DFT-r2SCAN predicts that Sc12Co2IrSnSi2 (Immm) has a max. atomic moment of 0.55 μ_B, a magnetisation μ0M of 0.00 T and a FM stabilisation energy against the most favourable competing order of -5 meV per magnetic atom.
DFT-r2SCAN gives vanadium ruthenium germanide (VRu4Ge3) (Im-3m, no. 229) a mass density of 10.38 g/cm^3, a decomposition energy ΔEd (compound minus competing phases) of 65 meV/atom, a cohesive energy per atom of 5.47 eV/atom and a N(EF) of 0.51 per eV per atom.